First-principles data

According to r2SCAN meta-GGA, a (001) slab of CuMg$_{2}$GaS$_{4}$ [I-42m, #121] (terminated by a half layer of CuGa over 2 S, from the bulk band edges) has an electron affinity χ of 3.58 eV.